DFT results

With ωB97M-V//r2SCAN+rVV10, we obtain for the reaction Ge-H* + Hf(NEtMe)4 → Ge-Hf(NEtMe)3* + HNEtMe (Hf(NEtMe)4 = tetrakis(ethylmethylamido)hafnium) on Si0.5Ge0.5(100)(2×1) at 1 ML H coverage (one H on each dimer atom) (1.22 nm² cell) (remark: r2SCAN+rVV10 missed its lab check on barriers; crowded by its periodic images; one random arrangement of the alloy) a transition-state energy relative to the adsorbed state of 0.57 eV and a saddle-point energy relative to the isolated reactants of -0.44 eV. Calculations on RuO4 adsorbed on a full inhibitor layer of thiophene (bound by thiophene → C4H3S* + ½ H2; 4.7 per nm²), less one molecule per cell, on pristine Cu(111) (1.48 nm² cell) with r2SCAN+rVV10 (remark: not checked against measurements) yield a molecular adsorption energy (negative if bound) of -3.70 eV. Calculations on the reaction Hf(NMe2)4 → C8H23HfN4* + H* (by C-H scission; Hf(NMe2)4 = tetrakis(dimethylamido)hafnium) on pristine Ta(110) (1.23 nm² cell) with RPBE//r2SCAN+rVV10 (remark: not checked against measurements) yield a reaction energy to the adsorbed products relative to the separated reactants (annealed surface) of -1.36 eV. Calculations on tetrakis(dimethylamido)hafnium adsorbed on a full inhibitor layer of acetone (bound by acetone → C3H5O* + ½ H2; 4.7 per nm²), less one molecule per cell, on pristine W(110) (1.48 nm² cell) with r2SCAN+rVV10 yield a closest H···W contact, H of the molecule to W of the surface of 2.73 Å, an elevation of the precursor's Hf above the highest non-hydrogen atom of the undisturbed layer of 2.8 Å and a net Bader charge of the adsorbed molecule of -0.01 e. Calculations on a full inhibitor layer of p-toluidine (bound by toluidine + OH* → C7H8N* + H2O) on a-HfO2 slab with 6.7 surface OH per nm² (1.19 nm² cell, 4.2 molecules per nm²) with r2SCAN+rVV10 (remark: one patch of a glass that a learned potential made; the full layer is unfavourable at 200 °C and 100 Pa) yield a slab highest occupied molecular orbital (HOMO) energy, E − E_vac of -4.25 eV and a conduction band minimum of the slab relative to vacuum of -1.49 eV. Calculations on the reaction Ru(dmbd)(CO)3 → Ru(dmbd)(CO)2* + CO* (Ru(dmbd)(CO)3 = tricarbonyl(2,3-dimethylbutadiene)ruthenium) on Ru(0001) with 1 ML of H in fcc hollow sites (1.01 nm² cell, gas at 10 Pa) with transition-state theory on optB88-vdW//r2SCAN+rVV10 (remark: r2SCAN+rVV10 missed its lab check on sticking probabilities; another reaction may be faster; the product can fall back, so it assumes a further step that takes 1 s; the saddle may be that of another motion; with estimated vibrations) yield a base-10 logarithm of the per-site net rate in s⁻¹ at 150 °C, assuming no competing reactions of -8.5, a base-10 logarithm of the per-site net rate in s⁻¹ at 250 °C, assuming no competing reactions of -9.2, a base-10 logarithm of the per-site net rate in s⁻¹ at 350 °C, assuming no competing reactions of -9.6 and a base-10 logarithm of the per-site net rate in s⁻¹ at 450 °C, assuming no competing reactions of -9.8. With transition-state theory on r2SCAN+rVV10, we obtain for the reaction [C4H9S]* + CoCp2 → C5H5* + [C4H9S]Co(C5H5) (CoCp2 = bis(cyclopentadienyl)cobalt) at a full inhibitor layer of butanethiol (bound by BuSH → C4H9S* + ½ H2; 6.1 per nm²) on bare Co(0001) (1.47 nm² cell, gas at 10 Pa) (remark: not checked against measurements; a structure isn't fully relaxed; an inhibitor lifts off the surface, over an unknown barrier; from a constrained structure, not a true saddle; with estimated vibrations) an activation energy of the reaction from the adsorbed state, from the local Arrhenius slope at 250 °C of 4.10 eV, a log10 of the prefactor of the reaction from the adsorbed state in s⁻¹ at 250 °C of 11.2, a base-10 logarithm of the unimolecular rate constant from the adsorbed state in s⁻¹ at 250 °C of -28.3 and a lg of the reactive collision probability at the surface at 250 °C of -42.5. Calculations on the reaction Ru(C6H6)(chd·H)* + H2 → RuH(C6H6)* + chd·H2 on amorphous MoO3 with 4.1 OH per nm² (a model of molybdenum's native oxide), carrying the product of O-H* + Ru(C6H6)(chd) → O-Ru(C6H6)(chd·H)* (1.46 nm² cell) with optB88-vdW//r2SCAN+rVV10 (remark: not checked against measurements; a lower path may exist; one patch of a glass that a learned potential made; the precursor's own reaction is doubtful) yield a transition-state energy relative to the adsorbed state of 1.67 eV and a saddle-point energy relative to the isolated reactants of 1.51 eV. With transition-state theory on ωB97M-V//r2SCAN+rVV10, we obtain for H2 adsorbed on β-Si3N4(0001) with 6.0 OH and 6.0 NH per nm², carrying the product of O-H* + Mo(NtBu)2(NMe2)2 → O-Mo(NtBu)2(NMe2)* + HNMe2 (1.50 nm² cell) (remark: not checked against measurements; the precursor's own reaction is doubtful; the slab has a lower form) a log10 of the molecular desorption rate constant in s⁻¹ at 150 °C of 12.9, a log10 of the molecular desorption rate constant in s⁻¹ at 250 °C of 12.9, a log10 of the molecular desorption rate constant in s⁻¹ at 350 °C of 12.9 and a log10 of the molecular desorption rate constant in s⁻¹ at 450 °C of 12.8. Calculations on the reaction MoO2(acac)* + H2 → MoHO2* + Hacac on amorphous WO3 with 4.1 OH per nm² (a model of tungsten's native oxide), carrying the product of MoO2(acac)2 → MoO2(acac)* + acac* (1.46 nm² cell) with r2SCAN+rVV10 (remark: one patch of a glass that a learned potential made; the precursor's own reaction is doubtful) yield a Bader atomic charge of the Mo atom taking part in the reaction, at the transition state of 2.69 e. With optB88-vdW//r2SCAN+rVV10, we obtain for the reaction O-[C3H9Si]* + HfCl4 → O-HfCl3* + [C3H9Si]Cl at a full inhibitor layer of (dimethylamino)trimethylsilane (bound by SiMe3(NMe2) + H* → SiC3H9* + C2H7N; 2.8 per nm²), less one molecule per cell, on hydroxylated wz-ZnO(0001) slab with a bridging OH surface density of 5.6 nm⁻² (1.44 nm² cell) (remark: not checked against measurements; other bonds change too; the polar slab has an unscreened field) a reaction energy with the products still adsorbed, referenced to the separated reactants of -1.61 eV and an E(separated products) − E(separated reactants) of -1.41 eV. With r2SCAN+rVV10, we obtain for the reaction C4H10N* → C4H8 + NH2* at a full inhibitor layer of butylamine (bound by BuNH2 → C4H10N* + ½ H2; 5.6 per nm²) on clean (100)-oriented TiN surface (1.78 nm² cell) a final-state (FS) bond length of the new H–N bond of 1.01 Å. Calculations on H2O adsorbed on a full inhibitor layer of (dimethylamino)trimethylsilane (bound by SiMe3(NMe2) + H* → SiC3H9* + C2H7N; 2.5 per nm²) on amorphous RuO2 film on Ru(0001) bearing 3.8 OH/nm² (model of the native oxide on Ru) (1.57 nm² cell) with RPBE//r2SCAN+rVV10 (remark: r2SCAN+rVV10 missed its lab check on layers' densities and losses; its electronic state is in doubt; one patch of a glass that a learned potential made) yield a molecular adsorption energy (negative if bound) of -0.19 eV. Calculations on the initial uptake of (cyclopentadienyl)trimethoxohafnium with no inhibitor on bare Cu(111) against ZrO2(-111) (monoclinic, hydroxylated, 4.5 bridging OH per nm²) (precursor at 10 Pa) with transition-state theory on r2SCAN+rVV10 (no better than guessing on published processes) (remark: this method missed its lab check on sticking probabilities; first steps on ideal surfaces, not a film's selectivity; this approach missed its lab check on selectivity; uptake on ZrO2 may be too high) yield a log10 of the uptake selectivity for Cu(111) over ZrO2 (ratio of rates) at 150 °C of -1.2. Calculations on trimethylgallium adsorbed on a full inhibitor layer of (dimethylamino)trimethylsilane (bound by SiMe3(NMe2) + H* → SiC3H9* + C2H7N; 2.8 per nm²) on amorphous SiO2 with 4.1 OH per nm² (1.45 nm² cell) with r2SCAN+rVV10 (remark: one patch of a glass that a learned potential made; the slab has a lower form) yield a closest Ga···O contact, Ga of the molecule to O of the surface of 3.23 Å, an elevation of the precursor's Ga above the highest non-hydrogen atom of the undisturbed layer of -0.5 Å and a net Bader charge of the adsorbed molecule of 0.01 e. Calculations on tricarbonyl(trimethylenemethane)ruthenium adsorbed on fully H-covered 4H-SiC(0001) with one adatom on each top Si site (0.98 nm² cell, gas at 10 Pa) with transition-state theory on rev-vdW-DF2//r2SCAN+rVV10 (remark: not checked against measurements; on the hexagonally stacked one of this polytype's two terraces) yield a log10 of the equilibrium fractional coverage by the intact molecule at 250 °C, ignoring reactions of -10.6.